{"compound": "Na2PdH4", "space_group": "I4/mmm", "method": "DFT-r2SCAN", "H2 release energy [eV per molecule]": 0.61, "weight fraction released as H2 in the first step [%]": 1.29}
{"compound": "potassium tetrahydridozincate (K2ZnH4)", "space_group": "Pnma", "method": "DFT-r2SCAN", "H2 release energy [eV per molecule]": 1.00, "weight fraction released as H2 in the first step [%]": 0.49}
{"compound": "Mg2RhH4", "space_group": "Immm", "method": "DFT-r2SCAN", "remark": "the crystal is unstable", "H2 release energy [eV per molecule]": 0.44}
{"compound": "cubic sodium magnesium hydride", "method": "DFT-r2SCAN", "remark": "the crystal is unstable", "H2 release energy [eV per molecule]": 0.83}